Computed values

compound; space group; system; functional; remark; mean electron effective mass [electron masses]; experimental value
wurtzite AlSb; P63mc; -1.5% biaxial strain in the (0001) plane; DFT-LDA; -; 0.28; unstrained AlSb (F-43m): electron mass 0.3 m_e (approximate)
monoclinic Ba1 Ca1 O6 Ti2; Pm, monoclinic; -; GGA-PBEsol; -; 0.67; -
rhombohedral Ga3 In1 P4; R3m, rhombohedral; +1.6% equibiaxial strain in (11-20); GGA-PBE; -; 0.09; -
3C-silicon carbide; -; +2.4% uniaxial strain parallel to [001]; GFN1-xTB (tight binding); -; 0.44; unstrained SiC (zincblende, F-43m): electron mass 0.31 m_e
orthorhombic Ge1 O4 Si1; Cmmm, orthorhombic; at p = 6 GPa; GGA-PBE; -; 0.34; -
monoclinic Hf3 S6 Se2 Zr1; Pm, monoclinic; +3% equibiaxial strain in (001); r2SCAN+rVV10; -; 0.63; -
monoclinic Al2 Ga1 N4 Sc1; Pm, monoclinic; +1.6% equibiaxial strain in (001); GGA-PBE; -; 0.30; -
PbSeO3; -; sheet, +1.5% biaxial strain in its plane; WC; -; 1.02; -
LaOH; Fddd; at 6 GPa; r2SCAN+SOC; -; 0.54; -
rhombohedral sodium aluminate (NaAlO2); R3m, rhombohedral; at p = 4.5 GPa; PBE+D3(BJ); -; 0.42; -
rhombohedral IGZO (InGaZnO4); R3m, rhombohedral; +0.8% equibiaxial strain in (0001); RPBE; -; 0.19; unstrained InGaZnO4 (amorphous): electron mass 0.34 m_e
tetragonal O9 Pb3 Sn1 Ti2; P4/mmm, tetragonal; -; GGA-PBEsol; -; 0.69; -
tetragonal O1 Pb2 S1; P-4m2, tetragonal; -; GLLB-SC; -; 0.21; -
triclinic Al1 B2 N4 Sc1; P1, triclinic; P1 ordering, 67% unlike pairs; GGA-PBEsol; -; 0.98; -
β-niobium oxyphosphate; Pnma, orthorhombic; +2% uniaxial strain parallel to [100]; GGA-PBEsol; doubtful; 0.80; -
MgZn3O4; P3m1; -1.2% biaxial strain in the (11-20) plane; AM05; -; 0.22; -